{"compound": "Si", "system": "substitutional Mg dopant (MgSi), charge -1, spin 1/2, about C3v symmetry, nucleus: Si with 3 Si at 2.32 to 2.33 Å and 1 Mg at 2.66 Å, with the most spin", "method": "DFT-HSE06", "remark": "the isotropic part lacks core polarization", "isotropic hyperfine constant a(²⁹Si) [MHz]": -93.6, "b(²⁹Si) (A∥ = a + 2b) [MHz]": -50.4}
{"compound": "4H-SiC", "system": "H at an interstitial site neighboring a C-on-Si antisite defect (Hᵢ–C_Si), 4H polytype, charge 0, spin 1/2, on the hexagonal site of Si, about Cs symmetry, nucleus: Si with 4 C at 1.88 to 1.94 Å, 3.05 Å from the atom with the most spin, mean of 2 alike", "method": "r2SCAN on HSE06 geometries", "remark": "the isotropic part lacks core polarization", "isotropic hyperfine constant a(²⁹Si) [MHz]": -24.3, "b(²⁹Si) (A∥ = a + 2b) [MHz]": -1.73}